We ran r2SCAN on AgPd2Hf (space group P4/mmm, tetragonal) and found that its elastic constant (C11) is 208 GPa, its elastic constant (C12) is 165 GPa, its elastic constant (C13) is 105 GPa, its elastic constant (C33) is 255 GPa, its elastic constant (C44) is 63.8 GPa and its elastic constant (C66) is 101 GPa.
When CaMo3B4O12 (space group C2, monoclinic) is calculated with r2SCAN+U, the elastic constant (C44) is 29.6 GPa, the elastic constant (C55) is 61.7 GPa, the elastic constant (C66) is 105 GPa, the elastic constant (C15) is -13.3 GPa, the elastic constant (C25) is -7.0 GPa and the elastic constant (C35) is -51.5 GPa.
When Rh2SbTe2 (space group P63/mmc) is calculated with r2SCAN+rVV10, the elastic constant (C11) is 141 GPa, the elastic constant (C12) is 91.1 GPa, the elastic constant (C13) is 39.2 GPa, the elastic constant (C33) is 86.0 GPa and the elastic constant (C44) is 37.8 GPa.
When Ba2MgZrS5 (space group Cmc21) is calculated with r2SCAN+rVV10, the elastic constant (C11) is 105 GPa, the elastic constant (C12) is 27.9 GPa, the elastic constant (C13) is 35.9 GPa, the elastic constant (C22) is 64.5 GPa, the elastic constant (C23) is 35.7 GPa and the elastic constant (C33) is 67.8 GPa.